Calculations on C13H17Cl2NO [P21] with r2SCAN+rVV10 yield a m<sub>e</sub>* along b of 6.8 mₑ, an electron m* at 2° relative to [10−1] of 13 mₑ and an electron m* at 16° relative to [101] of 49 mₑ. Calculations on rhombohedral Tl<sub>3</sub>MoO<sub>3</sub>F<sub>3</sub> [R3, #146] with r²SCAN yield an energy separation between the two highest valence bands of 0.43 eV. With r²SCAN, we obtain for tetragonal Be<sub>2</sub>GeSiAs<sub>4</sub> [I-4, #82] a m<sub>n</sub>* parallel to the (001) plane of 0.31 mₑ and an electron effective mass m<sub>e</sub>* along the c direction of 0.44 mₑ. With r²SCAN, we obtain for tetragonal Cu<sub>2</sub>FeGa [P4/mmm, #123] a CIE L* of 85, a colour parameter a* of 1, a CIE b* of 1 and a C* value in CIELAB color space of 1. With r²SCAN, we obtain for hexagonal PdAg<sub>6</sub>Au [P-6m2, #187] a shear modulus of 34.4 GPa, a tensile modulus of 94.1 GPa, a ν of 0.37, a mass density of 11.6 g cm⁻³, a K of 118 GPa and a universal elastic anisotropy index of 0.32. Calculations on tetragonal Ni<sub>12</sub>Pt<sub>3</sub>Zn [P4/mmm, #123] with r²SCAN yield a DOS(E<sub>F</sub>) of 1.02 per eV per atom. With r²SCAN, we obtain for tetragonal BaAu<sub>2</sub>SnSi [P4/nmm, #129] a Re ε<sub>r</sub> at 633 nm wavelength of -1.8 and an imaginary part of the dielectric function at 633 nm of 13. Calculations on tetragonal KNaEuNbO<sub>5</sub> [P4/nmm, #129] with r²SCAN yield a m<sub>n</sub>* parallel to the (001) plane of 8.9 mₑ.